Computed values

Sc₅In₂Al in Fmmm, point defect Zn_Al, 1 in 4 / vdW-DF3-opt2 / density of states within about 0.4 eV of the Fermi level: 1.217 states/eV per atom
VPt₃Se₅Te₃ in P3m1 / rVV10 / density of states within about 0.4 eV of the Fermi level: 0.428 states/eV per atom / spin polarisation near the Fermi level: 46.82 % / largest spin moment on one atom: 1.697 μB
HfVPd₃Te₁₀ in P1 / HSE06 hybrid DFT / density of states within about 0.4 eV of the Fermi level: 0.322 states/eV per atom / spin polarisation near the Fermi level: 2.87 % / largest spin moment on one atom: 1.701 μB
LaIrCoP₂ in I4̄m2 / vdW-DF / density of states within about 0.4 eV of the Fermi level: 0.696 states/eV per atom
HfIr₃B₄ in P3̄, neutral point defect V_Hf, 48-atom cell / HISS / density of states within about 0.4 eV of the Fermi level: 0.132 states/eV per atom
Ti₅GeSi₂ in Fmmm / HSE06 hybrid DFT / density of states within about 0.4 eV of the Fermi level: 0.722 states/eV per atom
In9Sn2Bi in P4/mmm / MVS / density of states within about 0.4 eV of the Fermi level: 0.477 states/eV per atom
Ti2VIr in Fm-3m / SOGGA11 / density of states within about 0.4 eV of the Fermi level: 1.357 states/eV per atom / spin polarisation near the Fermi level: -3.82 % / largest spin moment on one atom: 0.166 μB
TaVCrC₂ in R3m, point defect N_C (next to 3 Ta and 3 V), 1 in 14 / DFT (PBEsol) / density of states within about 0.4 eV of the Fermi level: 0.685 states/eV per atom
Zr₅ZnSb₃ in P6₃/mcm, neutral point defect Zr_Zn, 36-atom cell / r2SCAN meta-GGA / density of states within about 0.4 eV of the Fermi level: 0.567 states/eV per atom
FeAl₆ in Cmcm, point defect Mn_Fe, 1 in 4 / r2SCAN+rVV10 / density of states within about 0.4 eV of the Fermi level: 0.293 states/eV per atom
Fe₄Co₄Ni₅ in I4/m, neutral point defect V_Fe, 26-atom cell / vdW-DF2 / density of states within about 0.4 eV of the Fermi level: 1.028 states/eV per atom / spin polarisation near the Fermi level: -51.79 % / net spin moment of the cell: 36.92 μB / largest spin moment on one atom: 2.672 μB
Ru₇Ir₃ in P6̄m2 / HSE12s / density of states within about 0.4 eV of the Fermi level: 0.691 states/eV per atom
Ni3In2Se2 in R-3m, N substituting for Se, 1 in 8 / vdW-DF-C09 / density of states within about 0.4 eV of the Fermi level: 0.505 states/eV per atom
Zr₂PdAl₃ in R3̄m, point defect Y_Zr, 1 in 8 / DFT (PBEsol) / density of states within about 0.4 eV of the Fermi level: 0.857 states/eV per atom
ZnGa₃Al₁₂ in P4/mmm, neutral point defect V_Al (site 1 of 5), 32-atom cell / DFT (PBEsol) / density of states within about 0.4 eV of the Fermi level: 0.397 states/eV per atom